Compound & System & Theory & Remark & Result \\
\hline
Cl on O's site in amorphous In-Ga-Zn oxide (In:Ga:Zn = 3:2:1) & at an O site originally bonded to Ga at 1.88 Å, Ga at 1.89 Å, In at 2.25 Å, In at 2.29 Å, Fermi level at the conduction band minimum, against ½Cl2 and ½O2 & DD-PBE0 & a learned potential made the glass; not checked against measurements; one site in one model & formation energy at charge +1 3.24 eV; formation energy at charge -1 3.00 eV \\
amorphous Al2O3 with 7.2 OH per 100 Å² of surface & reaction O-H* + MoCl5 → O-MoCl4* + HCl at a full inhibitor layer of iodoethane (bound by EtI + H* → C2H5* + HI; 4.5 per nm²), less one molecule per cell,, surface cell area 1.11 nm² & optB88-vdW//r²SCAN+rVV10 & not checked against measurements; one patch of a glass that a learned potential made; the slab has a lower form & ETS relative to the separated reactants -0.10 eV; activation energy from the adsorbed state 0.77 eV; TS energy on the inhibited surface relative to that on the uninhibited surface, each at its best site 1.13 eV; reaction energy from the separated reactants to the adsorbed products -1.08 eV; reaction energy to the fully separated products, referenced to the separated reactants -0.81 eV \\
zb-AlN:Sr,Sn with Sr on 16.7% and Sn on 16.7% of cation sites & zero pressure, one Al32Sr8Sn8N48 SQS & r²SCAN+rVV10 & - & mean qB(Al) 2.48 e; mean qB(Sn) 1.94 e; mean qB(Sr) 1.42 e; mean qB(N) -2.21 e \\
SiH adsorbed on Si/Ti-terminated C54-TiSi2(131) (axes a < b < c) & - & rev-vdW-DF2 & this method missed its lab check & formation energy relative to SiH4(g) and H2(g) -1.02 eV \\
amorphous SiO2 with 4.1 OH per nm² & reaction O-H* + O-BCl2* → (O)2BCl* + HCl (later ligand exchange; following O-H* + BCl3 → O-BCl2* + HCl; the grafted B is bonded to one O and one OH of the surface), 1.45 nm² cell & HSE06-D3(BJ)//r²SCAN+rVV10 & r2SCAN+rVV10 missed its lab check on barriers; one patch of a glass that a learned potential made & ΔE‡ 0.60 eV; barrier for the back reaction of the adsorbed products 0.89 eV \\
pristine Cu(111) & inhibitor layer of 1,2-ethanedithiol (bound by ethanedithiol → C2H5S2* + ½ H2), surface cell area 1.48 nm² & r²SCAN+rVV10 & this method missed its lab check on layers' densities and losses & full-layer coverage, until sites run out or further molecules gain over 1.2 eV less than the first 6.1 molecules per nm² \\
the reaction cyclo[C(CH2CH3)(Si)CHCHCHCH]* → (EtCp)* + Si* on Si-terminated NiSi2(111) & - & optB88-vdW//rev-vdW-DF2 & the same calculation in rev-vdW-DF2 missed its lab check & activation energy (Ea) relative to the adsorbed reactant state 0.86 eV \\
amorphous InGaZnO4 containing an O_i defect & at a site where it rests at charge 0 as a peroxide ion, with O bonded to In at 2.12 Å, In at 2.16 Å, and O bonded to In at 2.11 Å, Fermi level at the conduction band minimum, against ½O2 & HSE06 (relaxed in HSE06) & a learned potential made the glass; not checked against measurements, and a related check on crystals missed; one site in one model & formation energy at charge 0 0.92 eV; formation energy at charge -1 -0.06 eV; formation energy at charge -2 -1.31 eV \\
gaseous 4-methylamino-3-penten-2-one (Hacnac) & C atom (bonded to 3 H and N), molecule in vacuo & r²SCAN ΔSCF on r²SCAN+rVV10 geometries & - & carbon 1s ionisation energy referred to the vacuum level and calibrated against one measured line 291.97 eV; ΔEB(C 1s) relative to C bound to 4 H in CH4(g) 1.13 eV; initial-state C 1s chemical shift referenced to C bonded to 4 H atoms in the free CH4 molecule 1.75 eV; electronic relaxation part of the carbon 1s XPS shift, referenced to C attached to 4 H in CH4 vapour -0.62 eV \\
pristine W(110) & reaction MoCl5 → MoCl4* + Cl* at a full inhibitor layer of 2,2,6,6-tetramethyl-3,5-heptanedione (enol) (bound by Hthd → C11H19O2* + ½ H2; 1.3 per nm²), surface cell area 1.48 nm² & r²SCAN+rVV10 & not checked against measurements; other bonds change too & reaction energy from the separated reactants to the adsorbed products -5.07 eV \\
elementary step HCO* + * → CH* + O* on tetragonal WSi2(112) with Si termination & - & harmonic transition-state theory on rev-vdW-DF2 & this method missed its lab check on barriers & 200 °C forward rate constant, log10(k/s⁻¹) 4.9; 300 °C forward rate constant, log10(k/s⁻¹) 6.4; 400 °C forward rate constant, log10(k/s⁻¹) 7.4 \\
non-crystalline In–Ga–Zn oxide with [In]:[Ga]:[Zn] = 5:1:6 & O atom (neighbours Zn at 1.88 Å (which has 4 O), Zn at 1.92 Å (4 O), In at 2.11 Å (6 O); 3.79 Å from the defect) at an O vacancy holding one H (charge -1; as H on metal; the missing O was bonded to 2 In and 2 Zn; nearest metals Zn at 1.9 Å, In at 2.1 Å, In at 2.1 Å, Zn at 2.5 Å and In at 3.2 Å) & LAK on r²SCAN geometries & such values missed their lab check; a learned potential made the glass; it may ionize in a larger cell; metals trap two of the electrons, and in HSE06 such forms are almost never as stable as charge +1 & ¹⁷O C_Q 3.68 MHz; asymmetry ηQ of the quadrupole coupling tensor 0.19 \\
beta-carborundum & Mg_{Si}, 1×10²⁰ cm⁻³ of defects in the -2 charge state, neglecting phonon-carrier scattering & HSE06 (partly with r²SCAN force constants) + T-matrix and Boltzmann transport & the same calculation in r2SCAN missed its lab check on dopants that give free carriers; the defect's scattering is probably a little low & average phonon-defect relaxation rate 1/τ at 2 THz, force-constant change only 0.069 ns⁻¹; average phonon-defect relaxation rate 1/τ at 3 THz, force-constant change only 0.35 ns⁻¹; average phonon-defect relaxation rate 1/τ at 4 THz, force-constant change only 1.3 ns⁻¹; average phonon-defect relaxation rate 1/τ at 6 THz, force-constant change only 19 ns⁻¹; average phonon-defect relaxation rate 1/τ at 8 THz, force-constant change only 130 ns⁻¹; average phonon-defect relaxation rate 1/τ at 12 THz, force-constant change only 62 ns⁻¹ \\
amorphous HfO2 with 6.7 OH per nm², after replacing 3.3 OH per nm² by Br & 1.20 nm² cell & r²SCAN+rVV10 & a rebuilt layer, which a real surface needn't reach; from a provisional projection; one patch of a glass that a learned potential made & ICOHP_avg,before of retained Hf–O back bonds for surface Hf that ends up bonded to 1 added Br -4.40 eV; mean ICOHP of the intact Hf–O back bonds after modification, for surface Hf bonded to 1 added Br -4.42 eV \\
thermal ALD of Ru on Ru(0001) from Ru(CH3)Cp(CO)2, then O2, then CH3OH & doses: 10 Pa for 2 s then 100 Pa for 10 s then 100 Pa for 10 s, with 5 s purges & a mean-field microkinetic model on optB88-vdW//rev-vdW-DF2 (worse than guessing on published processes) & this model missed its lab check; the model has no sink for the precursor's carbon, so any that stays limits growth; self-limited growth & net Ru GPC at 300 °C 3.0 atoms/nm²; net Ru GPC at 400 °C 2.1 atoms/nm² \\
magnesium–arsenic neutral-atom pair in isolation & state: lowest found, energy reference: free atoms & scalar-relativistic r²SCAN & not checked against measurements & interaction energy ΔE_int at 1.8 Å 2.655 eV; interaction energy ΔE_int at 2 Å 0.499 eV; interaction energy ΔE_int at 2.2 Å -0.368 eV; interaction energy ΔE_int at 2.4 Å -0.745 eV \\